* Y₂HfPt₄Ga₃ [#115]: r2SCAN permittivity at 633 nm (ε1) -0.57, permittivity at 633 nm (ε2) 15
* ordered TiFeCoIn₀.₅Ga₀.₅ [#115]: r2SCAN permittivity at 633 nm (ε1) 9.9, permittivity at 633 nm (ε2) 16
* Ni₇GeSi₂ [#139]: r2SCAN permittivity at 633 nm (ε1) -9.2, permittivity at 633 nm (ε2) 18
* CaB2C [P42/mbc]: r2SCAN permittivity at 633 nm (ε1) 0.03, permittivity at 633 nm (ε2) 4.4